Computed values

Formula, Symmetry, Method, Volume [A^3/atom]
CoPt₂Fe, Pmmm, r²SCAN, 13.7